* Ga4NP3 (P3m1), (11-20)-oriented surface, d_slab = 3.7 Å: HSE06 hybrid DFT theoretical band gap 3.21 eV
* orthorhombic CsPbCl3 (Pnma), neutral Cl vacancy (site 1 of 2), 40-atom cell: HSE06 hybrid DFT theoretical maximum bandgap in the neighbourhood of the Fermi energy 2.329 eV, theoretical energy of the lowest unoccupied state relative to the highest occupied state 0.000 eV
* Zr2CoNi3Ge3 (Amm2): PET-OMat-S (machine-learned potential) mean atomic volume 14.4 Å³/atom
* CuBiSe2 (Pnma), Te dopant on a Se site (Te_Se) (4-fold site), on 1 of 16 sublattice sites: HSE06 hybrid DFT theoretical maximum bandgap in the neighbourhood of the Fermi energy 1.001 eV, theoretical energy of the lowest unoccupied state relative to the highest occupied state 1.001 eV
* CoPt4Cu7 (P2/m): HSE06 hybrid DFT density of electronic states g(E) within roughly 0.4 eV on either side of the Fermi level 0.295 states/eV per atom, spin polarization near E_F -3.57 %, maximum local spin moment 2.450 Bohr magnetons
* YSc2PtGa3Ge2 (Amm2): DFT (PBEsol) formation enthalpy -0.85 eV per atom
* BaCuBi (P-6m2), (11-20)-oriented surface, d_slab = 6.9 Å: HISS electron affinity χ 3.05 eV
* Sc4RhInGa2 (R-3m), (11-20)-oriented surface, d_slab = 4.7 Å: r2SCAN+rVV10+SOC density of electronic states g(E) within roughly 0.2 eV on either side of the Fermi level 0.896 states/eV per atom